hydroxylated hexagonal La$_2$O$_3$(0001) (10.0 OH/nm²), surface O atom (bonded to 2 La, and to Al of the adsorbate; accepting an H bond from O; 0.4 Å below the adsorbate-free surface's top heavy atom) beside the adsorbed product of the step O-H* + O-AlMe2* → (O)2AlMe* + CH4 (earlier: AlMe3 monomer binds at O-H and loses Me as CH4), coverage = 0.83/nm2 | r²SCAN+rVV10 (remark: one of several forms of this termination; the surface is metastable, as it has a lower form; the product may have lower forms) | shortest O–La bond: 2.39 Å | maximum O–La bond length: 2.47 Å | length of the O-Al bond to the adsorbed species: 1.76 Å | accepted H-bond length (H···acceptor, O donor): 2.17 Å